{"formula": "amorphous In-Ga-Zn oxide (In:Ga:Zn = 1:3:2)", "case": "Ga atom (neighbours O at 1.81, 1.82, 1.89 and 1.93 Å; nearest metal Ga at 2.98 Å; 4.7 Å from the defect) at an O vacancy (charge +1; the missing O was bonded to 2 Ga and 1 Zn; nearest metals Ga at 1.8 Å, Ga at 1.9 Å, Zn at 2.7 Å, Ga at 3.5 Å and Zn at 3.6 Å)", "xc": "LAK on r²SCAN geometries", "remark": "not checked against measurements; a learned potential made the glass; the isotropic part lacks core polarization; this form is never the stable one in HSE06", "isotropic average Tr(A)/3 of the ⁶⁹Ga hyperfine tensor [MHz]": 24.9, "⁶⁹Ga principal hyperfine coupling (smallest in magnitude) [MHz]": 22.5, "⁶⁹Ga hyperfine tensor eigenvalue of second-largest magnitude [MHz]": 23.0, "principal ⁶⁹Ga hyperfine coupling constant of largest magnitude [MHz]": 29.0}
{"formula": "cyclo[CH2CH2CH2CH2CH2] adsorbed on Co(0001)", "xc": "r²SCAN+rVV10//rev-vdW-DF2", "remark": "the same calculation in rev-vdW-DF2 missed its lab check on binding energies", "free energy of adsorption with harmonic vibrational contributions at 200 °C and 10 Pa [eV]": 0.51, "free energy of adsorption with harmonic vibrational contributions at 300 °C and 10 Pa [eV]": 0.75, "free energy of adsorption with harmonic vibrational contributions at 400 °C and 10 Pa [eV]": 0.97}
{"formula": "InGaZnO₄ (amorphous, quench rate = 270 K/ps)", "case": "O atom (bonded to 2 Ga and 2 Zn; 2.70 Å from the defect) at an O vacancy holding one H (charge +1; as H on metal; the missing O was bonded to 1 In and 3 Zn; nearest metals Zn at 1.9 Å, Zn at 1.9 Å, Zn at 2.3 Å, In at 2.4 Å and Ga at 3.6 Å)", "xc": "LAK on r²SCAN geometries", "remark": "such values missed their lab check; a learned potential made the glass", "¹⁷O quadrupolar coupling constant C_Q [MHz]": -2.42}
{"formula": "[Co(C₂H₇O₇P₂)(H₂O)₄]⁺ dissolved in water", "case": "octahedral, quartet, ligand bound by 2 phosphoryl O, protonated at alcohol O and phosphoryl O ×3; ligand, in any protonation state: 1-hydroxyethane-1,1-diphosphonate", "xc": "B3LYP-D4/C-PCM with 12 explicit outer waters", "mean Co–O_phosphoryl distance [Å]": 2.135, "⟨r(Co–OH2)⟩ [Å]": 2.144, "number of H-bonds donated to outer-shell waters": 9, "count of accepted hydrogen bonds from outer-sphere water": 6}